crystal  symmetry  system  functional  result  experimental value
chalcopyrite CdSiP2  -  manganese substitutional on silicon (Mn_Si), 1 in every 10 substituted  HSE  calculated maximum gap around the Fermi energy 1.060 eV; total spin moment m_s of the cell 3 μ_B; maximum spin magnetic moment on a single atom 3.738 μ_B  undoped CdSiP2 (chalcopyrite, I-42d): band gap 2.21 eV
Ga4AlAsSb4(010) surface  Cm, #8  film thickness 4.3 Å  HSE  mean distance to the closest neighbouring atom 2.533 Å; slab thickness d between the centres of the outermost atoms 2.883 Å; minimum nearest-neighbour distance 2.401 Å  -